Computed values

- hexagonal La2O3 (P-3m1), Y on La's site next to Y on La's site, charge -1, spin 1/2, about C1 symmetry, nucleus: La with 7 O at 2.34 to 2.93 Å, 3.79 Å from the atom with the most spin: DD-PBE0 on HSE06 geometries (remark: the defect's images may have set the spin's place) net spin on the atom (in its Voronoi cell) 0.089 electrons
- cubic Y2O3 (Ia-3, No. 206), Al–Al defect pair (Al_Y–Al_Y), charge -1, spin 1/2, on the Y site with 6 O at a mean 2.28 Å and the Y site with 6 O at a mean 2.28 Å, about C1 symmetry, nucleus: Y with 6 O at 2.21 to 2.41 Å, with the most spin: r2SCAN on HSE06 geometries net spin on the atom (in its Voronoi cell) 0.194 electrons
- 3-atom Nb cluster supported on α-cristobalite SiO2(101) with a single-silanol density of 4.9 nm⁻², lowest flat-lying form: r2SCAN+rVV10 (remark: may include a change of the surface itself) shortest Nb-Nb distance within the cluster 2.37 Å, shortest distance to a surface O atom 2.18 Å, net Bader charge on the cluster 1.13 e, net Hirshfeld spin moment on the cluster 1.0 μB, adhesion energy against the free cluster frozen in this shape (positive if bound) 2.53 eV
- excess Na atom in non-crystalline Hf41Si11N48, relaxed from the largest voids, mean over sites: r²SCAN (remark: a learned potential made the glass) Bader charge of Na (at the easiest hop's saddle) 0.81 e, Bader volume of Na (at the easiest hop's saddle) 8.1 Å³, magnetic moment of Na (at the easiest hop's saddle) 0 μB, distance from Na to its nearest atom (at the easiest hop's saddle) 2.35 Å
- Al7BN8 (Cm, No. 8), Fe replacing B (Fe_B), an ordered alloy: HSE (remark: a charge may not be stable; the carriers may be the host's own; this method missed its lab check) lowest stable charge -3 e
- bare Mo(110), band of the C-H stretch of CH3 bonded to C (the lower in wavenumber of 2 such; one mode per cell) at the reacting site after the step ZnEt2 → ZnEt* + Et*, 1.1 nm² cell: rev-vdW-DF2 (remark: not checked against measurements; the product may have lower forms) infrared intensity (per cell, field normal to the surface) 4.5 km/mol
- CH3OH* → CH3* + OH* step on p-cymene-precovered Ru(0001) (0.6 cymene nm⁻²), 1.59 nm² cell, cymene: p-cymene: harmonic transition-state theory on optB88-vdW//rev-vdW-DF2 (remark: the same calculation in rev-vdW-DF2 missed its lab check on clean surfaces' barriers) log10 of the forward rate constant in s⁻¹ (200 °C) -3.7, log10 of the forward rate constant in s⁻¹ (300 °C) -0.6, log10 of the forward rate constant in s⁻¹ (400 °C) 1.6, log10 of the backward rate constant in s⁻¹ (300 °C, per site at unit coverages) -7.9, log10 of the reaction probability per collision from the gas (300 °C, if the layer doesn't block it) -10.9
- wurtzite GaN, In–B defect pair (In_Ga–B_Ga), charge +1, spin 1/2, about C1 symmetry, nucleus: B with 3 N at 1.51 to 1.54 Å, part of the defect, 2.78 Å from the atom with the most spin: r2SCAN on HSE06 geometries (remark: in a test radical the isotropic part was over 25% off the all-electron value) isotropic ¹¹B hyperfine coupling a -0.22 MHz, axial ¹¹B hyperfine coupling b (A∥ = a + 2b) 0.47 MHz